DFT results

Crystal, Symmetry, Theory, Result
BaSI, Immm, PET-MAD-S 1.6 (machine-learned potential), bulk modulus 18 GPa
Ga3N2P, "I-4m2, No. 119", HSE06 hybrid DFT, theoretical E_g 0.6 eV